Calculated properties

Formula  Symmetry  Case  Theory  Mean transverse normal strain [%]
AgLiCl₂  R3̄m  ε_[0001] = -0.5%, uniaxial  DFT (PBEsol)  0.205
Ni₄AgZn₅  P4/mmm  ε_[110] = +0.75%, uniaxial  DFT (PBE)  -0.299
ordered In₀.₂₅Ga₀.₇₅N  P3m1  ε_[0001] = -0.8%, uniaxial  DFT (PBE)  0.180
Ga2SeS  P3m1  -1% uniaxial strain along [1-100]  PBE+D3(BJ)  0.244
matlockite-type BaFI  -  ε_[110] = -1.5%, uniaxial  DFT (PBE)  1.449
PbSiGe₂  P3m1  ε_[112̄0] = -2.25%, uniaxial  DFT (PBEsol)  0.542
Cs₄GaNbBr₁₂  R3̄m  ε_[11̄00] = -0.5%, uniaxial  DFT (PBE)  0.154
CdZrCSe  P3m1  ε_[0001] = -1%, uniaxial  DFT (PBE)  0.150
trigonal Se  P3221  -1.6% uniaxial strain along [11-20]  PBE+D3(BJ)  0.368
WMoO6  P4cc  -0.75% uniaxial strain along [001]  DFT (PBEsol)  0.119
stannite-type copper iron tin selenide  -  ε_[110] = -0.5%, uniaxial  DFT (PBEsol)  0.180
HfNb5N6  P-6m2  -1.2% uniaxial strain along [11-20]  DFT (PBEsol)  0.293